DFT results

Calculations on orthorhombic Nb4Co (Ibam, no. 72) with r²SCAN yield a volume per atom of 16.8 A^3/atom.
With B3PW91, we obtain for monoclinic Ge2H2Cl4 (P2_1/c, no. 14) a calculated lowest direct bandgap of 5.726 eV.
Calculations on TaMo2Se2Te4 (P3m1) with HSE yield a density of states within about 0.2 eV of the Fermi energy of 0.366 states/eV per atom.
With r²SCAN, we obtain for orthorhombic PbMgF4 (Cmcm, no. 63) (remark: doubtful) a length of lattice vector b of 14.33 Å.
Calculations on PbWS2Se2 (C2/m) with LDA yield a density of states within about 0.2 eV of the Fermi energy of 0.466 states/eV per atom.
With HSE, we obtain for tetragonal CaAgTe2 (P4/mmm, no. 123) (remark: doubtful: it includes the strain energy of another functional's geometry) an E_form of -0.82 eV/atom.
Calculations on tetragonal AuAgSn4 (P4/mmm, no. 123) with BEEF-vdW yield a density of states within about 0.4 eV of the Fermi energy of 0.477 states/eV per atom.
With r²SCAN, we obtain for tetragonal Mg2Hg3Te5 (I-4m2, no. 119) (+1.6% (001) biaxial strain) an average electron effective mass of 0.07 m₀.
With WC, we obtain for Ba5SrLa2Zn8 (I4/mmm) (remark: doubtful) a density of states within about 0.4 eV of the Fermi energy of 0.787 states/eV per atom.
Calculations on monoclinic Cu4Sn2SeSTe4 (Cm, no. 8) with LDA yield a density of states within about 0.4 eV of the Fermi energy of 0.269 states/eV per atom.
Calculations on CsRbPdSi2 (P3m1) with GGA-PBEsol yield an E_form of 0.04 eV/atom.
With GGA-PBEsol, we obtain for tetragonal CaSb2O4 (I4/mmm, no. 139) a volume per atom of 14.8 A^3/atom.